With r²SCAN+rVV10, we obtain for the reaction B-N + NH3 → B-NH2 + H-N of one molecule with one B-N bond in threefold-coordinated (sp²) amorphous BN (at one 1.47 Å bond picked as typical, with the attacked B bonded to 3 N, and the leaving N to 3 B at angles of 110° and 122° to the bond, with the molecule beside it, before it reacts) (remark: the glass is a bond-switching model; other bonds change too) a Bader effective charge of the B being attacked of 2.26 e, a net Bader charge on the departing N of -2.26 e, a Bader charge on the N atom of the molecule of -1.33 e and a transferred-H Bader charge of 0.45 e.

Calculations on the reaction B-C + H2O → B-OH + H-C of one molecule with one B-C bond in SiBCN (amorphous, 8 at% H, model formula Si28B24N54C8H10) (at one 1.42 Å bond picked for a low transition state, with the attacked B bonded to 1 N and 1 C, and the leaving C to 1 B and 2 Si at angles of 117° and 125° to the bond, in the product) with r²SCAN+rVV10 (remark: the glass is a bond-switching model; the molecule splits at another bond first; the attacked bond doesn't fully break) yield a Bader effective charge of the B being attacked of 2.23 e, a net Bader charge on the departing C of -2.07 e, a Bader charge on the O atom of the molecule of -1.44 e and a transferred-H Bader charge of 0.07 e.

Calculations on the reaction B-O + HCl → B-Cl + H-O of one molecule with one B-O bond in borophosphosilicate glass (Si28B6P4O75, B:P:Si = 3:2:14) (at one 1.36 Å bond picked as typical, with the attacked B bonded to 3 O, and the leaving O to 1 B and 1 Si at an angle of 137° to the bond, in the product) with r²SCAN+rVV10 (remark: the glass is a bond-switching model; the attacked bond doesn't fully break) yield a Bader effective charge of the B being attacked of 2.36 e, a net Bader charge on the departing O of -1.53 e, a Bader charge on the Cl atom of the molecule of -0.74 e and a transferred-H Bader charge of 0.68 e.

With r²SCAN+rVV10, we obtain for the reaction B-O + H2O → B-OH + H-O of one molecule with one B-O bond in borosilicate glass (BSG) with 4 B atoms per 15 Si atoms (Si30B8O72 cell) (at one 1.37 Å bond picked as typical, with the attacked B bonded to 3 O, and the leaving O to 1 B and 1 Si at an angle of 130° to the bond, before the molecule comes) (remark: the glass is a bond-switching model) a Bader effective charge of the B being attacked of 2.43 e and a net Bader charge on the departing O of -1.62 e.